| Crystal | Case | Method | Remark | Quadrupole coupling C_Q of ⁶⁷Zn [MHz] | Field-gradient asymmetry η |
|---|---|---|---|---|---|
| amorphous In-Zn oxide (In:Zn = 2:1) | Zn atom (bonded to 4 O; 3.64 Å from the defect) at interstitial H (charge -1; as a hydroxyl; nearest metals Zn at 2.4 Å, In at 2.8 Å, In at 2.9 Å, In at 3.0 Å and In at 3.1 Å) | DFT-r2SCAN | such values missed their lab check; a learned potential made the glass; metals trap two of the electrons, and in HSE06 such forms are almost never as stable as charge +1; the sign means little, as η is near 1 | -22.0 | 0.94 |